dissociative electron attachment to gas-phase ScCl3(CO) yielding Cl⁻ and ScCl2(CO) by ωB97M-V//ωB97X-D3(BJ) (remark: not checked against measurements; unsure, as CCSD(T) disagrees) => thermochemical threshold energy at 0 K 1.19 eV
gas-phase ion-pair formation e⁻ + AlMe(OMe)2 → AlMe(OMe)⁺ + OCH3⁻ + e⁻ by ωB97M-V//ωB97X-D3(BJ) (remark: not checked against measurements) => thermochemical threshold energy at 0 K 9.74 eV
gas-phase ion-pair formation e⁻ + Rh(NH2)(chd) → Rh(NH2)⁻ + chd⁺ + e⁻, chd: 1,3-cyclohexadiene by r2SCAN-D4//ωB97X-D3(BJ) (remark: not checked against measurements; the double hybrid and the other functionals disagree) => thermochemical threshold energy at 0 K 10.12 eV
electron-induced fragmentation of gas-phase SiN into N⁺, a neutral silicon atom and 2 outgoing electrons, parent molecule: silicon mononitride by CCSD(T)//ωB97X-D3(BJ) (remark: not checked against measurements) => thermochemical threshold energy at 0 K 18.82 eV